Calculated properties

Task: estimate the r2SCAN result for cristobalite-type PNO (space group I2_12_12_1, #24).
Answer: distance from O to its farthest first-shell neighbor 1.592 Å

Task: estimate the rSCAN result for MgBaO2 (space group P3_121, #152) (remark: doubtful: it includes the strain energy of another functional's geometry).
Answer: formation energy per atom -2.87 eV per atom

Task: estimate the HSE06 result for AuCuY2 (space group Fm-3m, #225) (on the lattice of Y2CuGa) (remark: without LO-TO splitting).
Answer: highest-frequency Γ mode without LO–TO splitting 165 cm-1

Q: What does PBEsol give for L12 AlPt3 (remark: without LO-TO splitting)?
A: The highest-frequency Γ mode without LO–TO splitting is 222 cm-1.

Q: What does AK13 give for Zn2SnSiAs4 (space group I-42m) (+1.6% biaxial strain in the (001) plane, other dimensions held)?
A: The theoretical minimum direct energy gap is 0.616 eV.

Task: estimate the LDA result for ordered Rb0.6K0.4I (space group Immm, #71).
Answer: atomic volume 39.8 Å3/atom

Q: What does HSE06+D3 give for Kr (space group P63/mmc) (at 3 GPa)?
A: The (V − V_0)/V_0 is -36.56 %.

Q: What does SevenNet-l3i5+D3(BJ) (machine-learned potential) give for TiAg3LiSe4 (space group P-43m, #215)?
A: The frequency of the lowest Γ-point optical mode (negative values denote imaginary frequencies) is -28.97 cm-1.